crystal  symmetry  method  result
Ba2 Hg1 O3  Imm2, No. 44  r2SCAN  ρ_calc 7.31 g/cm³; energy above the lowest-energy combination of other phases 93 meV/atom; crystal binding energy relative to isolated atoms 4.17 eV atom⁻¹
Mg1 Ni1 O8 Pt3  R-3m, No. 166  r²SCAN+U  net magnetization 0.00 μB per atom